crystal	space group	system	theory	result
magnesium cobalt oxide (MgCoO2)	P4/mmm, No. 123	-	DFT (r2SCAN)	net magnetic moment 0.38 μB/atom
AgBP2S6	-	two-dimensional crystal, biaxial in-plane strain ε = -0.75%	DFT-PBE	electron affinity 4.44 eV